Simulation summary

initially clean Cu(111) with 27.3 H atoms added per nm², recoil ejection of H from the surface, PKA: outermost H with 3 H–Cu bonds to the surface, E_PKA = 2.684 eV, direction: outward normal, cell: 0.66 nm², temperature: 0 K, one trajectory by r²SCAN molecular dynamics (remark: may be off, as the trajectory didn't conserve energy well) → potential energy gain after 2.45 fs 0.54 eV, potential energy gain after 5.42 fs 1.53 eV, potential energy gain after 9.63 fs 2.08 eV, potential energy gain after 15.15 fs 2.24 eV, potential energy gain after 21.57 fs 2.38 eV
α-quartz SiO2(0001) bearing 9.7 nm⁻² geminal silanols, OH-to-F exchanged at 6.3 nm⁻², one impact of a neutral 25 eV Ar atom, at normal incidence onto a 0 K slab, trajectory passing 0.42 Å from F at the top and 1.70 Å from H 0.1 Å lower, depths measured from the host's highest atom, positive downward, negative above by r²SCAN molecular dynamics (remark: the total energy wasn't well conserved; one trajectory, not a mean) → potential energy gain after 71.2 fs 16.54 eV, potential energy gain after 111.7 fs 14.64 eV, potential energy gain after 152.2 fs 13.47 eV, potential energy gain after 233.2 fs 11.47 eV, potential energy gain after 273.7 fs 10.47 eV, potential energy gain after 314.2 fs 9.44 eV
clean amorphous HfO2 after addition of HCl at 7.5 nm⁻², recoil ejection of HfCl4 from the surface, outward-normal kick to the whole HfCl4 group incl. shared ligands, 2 Hf-Cl and 2 Cl-Hf bonds to the surface, Hf 2.09 Å below the highest atom, 1.19 nm² cell, 0 K, single trajectory at 4.046 eV recoil by r²SCAN molecular dynamics (remark: may be off, as the trajectory didn't conserve energy well; a learned potential made the glass) → potential energy gain after 34.3 fs 0.76 eV, potential energy gain after 74.8 fs 1.40 eV, potential energy gain after 125.8 fs 2.02 eV, potential energy gain after 188.8 fs 2.44 eV, potential energy gain after 272.8 fs 2.87 eV, potential energy gain after 397.3 fs 2.46 eV
Mo(110)(2×1)-O at half-monolayer coverage, threefold-hollow sites, one impact of a neutral 50 eV Ar atom, θ_in = 0°, aimed 0.1 Å from the topmost atom, here O, along a line 0.10 Å from O 1.1 Å above the top and 1.65 Å from Mo in the top level, surface at 0 K, depth below the host's top atom, negative if above by r²SCAN molecular dynamics (remark: one trajectory, not a mean) → potential energy gain after 36.9 fs 12.15 eV, potential energy gain after 70.3 fs 23.26 eV, potential energy gain after 93.5 fs 28.59 eV, potential energy gain after 115.3 fs 33.10 eV, potential energy gain after 138.9 fs 35.39 eV, potential energy gain after 180.9 fs 25.86 eV
bare α-Al2O3(0001), one impact of a neutral 50 eV Ar atom, incident along the normal, aimed at a point 0.1 Å from the highest Al atom, on a line that passes 0.10 Å from Al at the top and 1.61 Å from O 0.1 Å below the top, slab at 0 K, depths below the host's highest atom, negative above it by r²SCAN molecular dynamics (remark: one trajectory, not a mean) → potential energy gain after 52.3 fs 21.62 eV, potential energy gain after 75.3 fs 17.95 eV, potential energy gain after 94.5 fs 14.47 eV, potential energy gain after 112.3 fs 16.11 eV, potential energy gain after 129.6 fs 13.00 eV, potential energy gain after 171.8 fs 11.75 eV
bare MgO(100) modified by 2:1 F-for-O replacement (5.7/nm²), recoil ejection of Mg from the surface, Mg launched straight out along the surface normal, E_recoil = 13.92 eV, 3×Mg-O + 2×Mg-F bonds, 2.27 Å under the highest atom, A = 1.41 nm², T = 0 K, one run by r²SCAN molecular dynamics → potential energy gain after 51.69 fs 10.84 eV, potential energy gain after 65.86 fs 11.10 eV, potential energy gain after 82.29 fs 11.25 eV, potential energy gain after 100 fs 11.86 eV, potential energy gain after 118 fs 11.62 eV
Cl-terminated Si(100)-(2×1) (one Cl per dimer atom), one impact of a neutral 50 eV Ar atom, incident at 30° from the normal, on a line that passes 1.19 Å from Cl 1.9 Å above the top and 1.03 Å from Si 1.2 Å below the top, slab at 0 K, depths below the host's highest atom, negative above it by r²SCAN molecular dynamics (remark: one trajectory, not a mean) → potential energy gain after 0.8 fs -0.01 eV, potential energy gain after 5 fs 0.06 eV, potential energy gain after 9.2 fs 0.79 eV, potential energy gain after 13.5 fs 4.49 eV, potential energy gain after 18 fs 11.74 eV, potential energy gain after 19 fs 12.44 eV
HCl-modified H:Si0.5Ge0.5(100)-(2×1) (4.9 added HCl/nm², originally one H per dimer atom), recoil ejection of H from the surface, 3.443 eV H recoil perpendicular to and away from the surface, site 1.98 Å below the outermost atom, 1 H–Ge surface bond, cell area 1.22 nm², 0 K, one run by r²SCAN molecular dynamics → potential energy gain after 2.22 fs 1.08 eV, potential energy gain after 5.2 fs 2.41 eV, potential energy gain after 9.7 fs 2.92 eV, potential energy gain after 15.96 fs 3.13 eV, potential energy gain after 25.19 fs 3.20 eV, potential energy gain after 33.93 fs 3.22 eV
β-Si3N4(0001) with 6.0 NH2 and 6.0 NH per nm², after 4.0 exchanges per nm² of NH2 for F, one impact of a neutral 50 eV Ar atom, incident along the normal, on a line that passes 1.43 Å from F 0.2 Å below the top and 1.64 Å from H 0.8 Å below the top, slab at 0 K, depths below the host's highest atom, negative above it by r²SCAN molecular dynamics (remark: one trajectory, not a mean) → potential energy gain after 0.8 fs -0.03 eV, potential energy gain after 5 fs 0.09 eV, potential energy gain after 9.2 fs 1.12 eV, potential energy gain after 13.4 fs 5.09 eV, potential energy gain after 17.8 fs 10.72 eV, potential energy gain after 23.7 fs 20.59 eV
single free-standing layer of hexagonal BN, one impact of a neutral 5 eV Cl atom, θ = 0°, impact parameters 0.71 Å to the topmost B and 0.73 Å to the topmost N, T = 0 K, depth z positive into the slab from the highest host atom, z < 0 above it by r²SCAN molecular dynamics (remark: one trajectory, not a mean) → potential energy gain after 1.3 fs -0.27 eV, potential energy gain after 13 fs -0.40 eV, potential energy gain after 24.7 fs -0.08 eV, potential energy gain after 40.2 fs 2.70 eV, potential energy gain after 82.1 fs 1.72 eV, potential energy gain after 124 fs 2.13 eV